Computed values

Within HSE06, NaBiSn2O6 (R3) (remark: doubtful: two programs disagree under PBEsol) is found to have a unit-cell edge length c of 14.02 Å.
SnPb3O (Pm-3m) was studied in HSE06, where its electronic DOS in a window of about ±0.4 eV centered on the Fermi energy equals 0.233 states/eV per atom.
Within r²SCAN, NbLaBa2O6 (C2/m) is found to have a minimum first-shell distance around Nb of 2.005 Å and a maximum distance from Nb to its first-shell neighbors of 2.005 Å.
BaSr2ZrAl2O9 (P-3m1) (+0.5% biaxial strain in the (0001) plane) was studied in PBEsol, where its volume per atom equals 12 Å³ per atom.
Within PBEsol, CuAuCo2 (P4/mmm) is found to have a longitudinal wave speed c_L in a polycrystal of 4.808 km s⁻¹, a transverse sound velocity v_t of the polycrystalline aggregate of 2.393 km s⁻¹ and a Debye characteristic temperature from elastic data of 345.2 K.
Ni2LaSbC (Cmcm) was studied in MACE-MPA-0 (machine-learned potential), where its volume per atom equals 17 Å³ per atom.
InYSe2 (R3m) was studied in PBEsol, where its Voigt–Reuss–Hill shear modulus equals 21.14 GPa, its polycrystalline Young's modulus (Hill) equals 54.17 GPa, its single-crystal elastic constant C11 equals 66.28 GPa, its single-crystal elastic constant C12 equals 23.92 GPa and its single-crystal elastic constant C13 equals 27.80 GPa.
Within r²SCAN, ZrPtSn (F-43m) (-1.5% uniaxial strain along [001]) is found to have a wavenumber of the lowest-lying optical phonon at the Brillouin zone centre (negative if imaginary) of 166.5 cm^-1.
Within r²SCAN, Al3InN3As (Pm) (remark: without LO-TO splitting) is found to have a top zone-centre optical mode of 724 cm^-1.
Within r²SCAN, CdPt2B (P-3m1) (remark: doubtful: it relaxed to a cell whose proportions differ from the given one's by over 8%; without LO-TO splitting) is found to have a top zone-centre optical mode of 475 cm^-1.
CdAu2SiS4 (Pmn21) was studied in PBEsol, where its bulk modulus equals 38 GPa.
Within PBEsol, TaRb2FrO4 (I-42m) ((001) in-plane biaxial strain of +1%) is found to have a total energy per atom referenced to zero strain of 0.603 meV/atom and a ⟨σ_∥⟩ (tension positive) of 0.417 GPa.